Simulation summary

Task: estimate the r2SCAN, of the electrons alone result for Li4TeI2 (space group R-3m).
Answer: real part of the refractive index 1.888 and birefringence 0.018